Computed values

| formula | theory | remark | result |
|---|---|---|---|
| rhombohedral MoS2 (0001) with an orthorhombic CoGe2 (201) overlayer | r²SCAN+rVV10 | this method failed a lab check: work of separation | W_sep 0.74 J m-2 |
| R-3m PtCoO2(0001) on P63/mcm Ti5Si3(0001) | r²SCAN+rVV10 | - | W_sep 6.78 J m-2; shortest distance across the interface 2.38 Å; work function difference (PtCoO2 minus Ti5Si3) 2.04 eV |
| tetragonal MoSi2 (001) with a cubic Mo3Si (100) overlayer | r²SCAN+rVV10 | - | W_sep 4.38 J m-2; shortest distance across the interface 2.52 Å; work function difference (Mo3Si minus MoSi2) -0.70 eV |
| La (001)/WSi-terminated W5Si3 (110) (W5Si3 type) interface | r²SCAN+rVV10 | this method failed its lab check | W_sep 3.07 J m-2; work of adhesion (limited to the metal's work of cohesion) 1.68 J m-2; equilibrium contact angle 0 degrees |